crystal	theory	result
chemisorbed O on 1 ML Rh/Pt(111) after dosing 10 L of O2 at 450 K	kinetic Monte Carlo on the mean of r2SCAN and BEEF-vdW	Θ(O) 0.47 ML
O-doped Ru (10-11) GB (interstitial site 1)	LDA (VASP, on a learned potential's structure, mesh ang: 32)	per-defect segregation energy -1.33 eV; γ_GB -0.99 J/m²
B-on-Si defect in atomic layer 4 (site 1, next to 4 Si atoms) of the Si/amorphous Ni0.50Si0.50 junction, sample 4	DFT (r2SCAN)	change in volume relative to the undoped structure -12.4 Å³; energy left over after taking out the dopant atom 0.00082 eV; size of the volume change retained after the dopant is taken out 0.28 Å³
a Σ5(310) grain boundary in Mo with S in hole 1 and S in hole 3	HSE06 (our DFT code, on a learned potential's structure, mesh ang: 24)	per-defect segregation energy -2.65 eV
P dopant occupying Si site 2 in layer 2 of an amorphous Ti0.50(Si,Ge)0.50 contact to Si0.5Ge0.5 (2 Ge and 2 Si nearest neighbors, sample 12)	r2SCAN (our DFT code, on VASP's structure, k points: 4)	energy of segregation from the bulk -0.57 eV; shift in the Schottky barrier for electrons -0.621 eV
C-doped Ru (11-21) GB (interstitial site 2)	r2SCAN (our DFT code, on a learned potential's structure, mesh ang: 32)	per-defect segregation energy -0.53 eV; γ_GB 0.63 J/m²
Cu Σ11(332) GB + C_i (site 1) + O_Cu (loose site)	r2SCAN (VASP, on a learned potential's structure, cutoff ev: 450, mesh ang: 32)	per-defect segregation energy -0.87 eV
a Σ7(123) grain boundary in Mo, second form, with C in hole 1 and C for its tight atom	DFT (r2SCAN)	per-defect segregation energy -1.91 eV; γ_GB 0.78 J/m²; grain boundary excess volume 0.487 Å; area-specific resistance (ASR) 1.129 fΩ m²
As hopping along Si³⁺-O-Si³⁺ at a rough Si(001)/SiO2 interface (across 21: Si-O-Si 146°)	PET-MAD (a learned potential, repeats: 2x2x1)	ΔE_f referenced to the same atom in the Si crystal 3.96 eV
Σ9(221) grain boundary in Co with C at interstitial sites 1 and 3	DFT (r2SCAN)	per-defect segregation energy -0.53 eV; γ_GB 0.35 J/m²; grain boundary excess volume 0.504 Å
O-doped Cu Σ13(320) GB (interstitial site 1)	LDA (SIESTA, on a learned potential's structure, single-ζ)	area-specific resistance (ASR) 0.796 fΩ m²
As-doped a-Ni0.50Si0.50/Si contact (sample 3, dopant on Si site 1 in the film, coordination 1 Ni + 3 Si)	HSE06 + spin-orbit coupling	energy of segregation from the bulk -0.9 eV; shift in the Schottky barrier for electrons -0.180 eV
C-doped a-Ti0.50Si0.50/Si contact (sample 18, dopant on Si site 12 in the film, coordination 8 Ti + 1 Si)	r2SCAN (our DFT code, unrelaxed)	energy of segregation from the bulk -0.12 eV; shift in the Schottky barrier for electrons -0.02 eV
F hopping along Si³⁺-O-Si³⁺ at a Si(110)/SiO2 interface, model D (across 13: Si-O-Si 137°) with charge +1	HSE06 (VASP, on relaxed structures, arrangements: 3)	site energy difference (final site minus initial site) 0.270 eV
N hopping along C(for Si⁴⁺)-O-Si⁴⁺ in amorphous SiO2, model A (across 12: Si-O-Si 129°)	hybrid DFT (HSE06)	ΔE_f referenced to the same atom in the Si crystal 0.67 eV
Ge migration along Si⁴⁺-O-Si⁴⁺ in amorphous SiO2 containing an oxygen vacancy (across site 25, Si-O-Si angle 132°)	hybrid DFT (HSE06)	ΔE_f referenced to the same atom in the Si crystal 3.67 eV
a Σ19(331) grain boundary in Ir with P in hole 1	HSE06 (VASP, on a learned potential's structure, coarse mesh)	per-defect segregation energy -2.53 eV; γ_GB -0.9 J/m²
phosphorus diffusion via the Si⁰–Si²⁺–O pathway at the +1.0% strained SiO2/Si(110) interface (model E, entry 30, d(Si–Si) = 2.35 Å, ∠Si–O–Si = 138°)	r2SCAN (VASP, on a learned potential's structure)	migration energy 0.89 eV
Si hopping along Si⁰-Si²⁺-O at a Si(001)/SiO2 interface, model A (entry 22: Si-Si 2.38 Å, Si-O-Si 139°)	PET-MAD (a learned potential, repeats: 2x2x1)	ΔE_f referenced to the same atom in the Si crystal 3.70 eV
In for Ge in plane 4 (site 3, with 2 Ge and 2 Si as neighbours) at a contact of amorphous Ti0.50(Si,Ge)0.50 on Si0.5Ge0.5, sample 10	HSE06 (VASP, unrelaxed)	energy of segregation from the bulk -0.53 eV; shift in the Schottky barrier for electrons 0.696 eV
the insertion of SiF2 into H3Si-PH2	CCSD(T) (PySCF, basis: cc-pV(T+d)Z)	precursor complex binding energy 6.82 kJ/mol
As-on-Si defect in atomic layer 2 (site 1, next to 4 Si atoms) of the Si/amorphous Ti0.50Si0.50 junction, sample 1	r2SCAN (VASP, relaxed)	energy of segregation from the bulk -0.63 eV; shift in the Schottky barrier for electrons -0.100 eV; change in volume relative to the undoped structure 3.67 Å³
oxygen on a monolayer of Re on Pd on Re(0001) at -1% strain	the mean of r2SCAN and BEEF-vdW	energy of adsorption of oxygen at 1/4 ML surface coverage -3.39 eV; ω_⊥ of adsorbed O at θ = 1/4 ML 515 cm-1; energy change on swapping the surface and subsurface layers under oxygen 0.40 eV per atom
Mo Σ11(113) GB + 2 vacancies (open site and tight site)	LDA (SIESTA, on a learned potential's structure, single-ζ)	area-specific resistance (ASR) 0.767 fΩ m²
P-doped a-Ti0.50Si0.50/Si contact (sample 8, dopant on Si site 2 in the film, coordination 2 Ti + 4 Si)	r2SCAN (our DFT code, on VASP's structure)	energy of segregation from the bulk -0.26 eV; shift in the Schottky barrier for electrons -0.08 eV
Se for Si in plane 2 (site 1, with 1 Ge and 3 Si as neighbours) at a contact of amorphous Ti0.33(Si,Ge)0.67 on Si0.5Ge0.5, sample 4	HSE06 + spin-orbit coupling	energy of segregation from the bulk -1.45 eV; shift in the Schottky barrier for electrons -0.098 eV
O-covered Cu(111) under a strain of +5%	RPA (VASP, free layers: 2, k points: 12, layers: 4)	energy of adsorption of oxygen at 1/4 ML surface coverage -1.82 eV
a Σ11(113) grain boundary in Cu with C for its roomy atom and its tight atom taken out, in a 3-fold cell	DFT (r2SCAN)	grain boundary excess volume 0.663 Å; area-specific resistance (ASR) 0.49 fΩ m²
oxygen on a monolayer of Pd on Rh(111) at +1% strain	r2SCAN (our DFT code, four layers)	ΔE_ads(O, 1/2 → 1 ML) 0.8 eV
Al for Ge in plane 3 (site 4, with 1 Ti, 1 Ge and 3 Si as neighbours) at a contact of amorphous Ti0.33(Si,Ge)0.67 on Si0.5Ge0.5, sample 4	HSE06 + spin-orbit coupling	energy of segregation from the bulk -0.76 eV; shift in the Schottky barrier for electrons 0.500 eV
Σ3(112) tungsten grain boundary with oxygen segregated to interstitial site 1	PET-MAD (a learned potential)	per-defect segregation energy -2.32 eV; grain boundary excess volume 0.507 Å
boron interstitial at site 2, 1-fold coordinated by titanium, in an amorphous Ti0.33(Si,Ge)0.67 contact layer on Si0.5Ge0.5 (sample 4)	a tunnelling model on HSE06 + spin-orbit coupling	log10 of the specific contact resistance in Ω cm² -8.71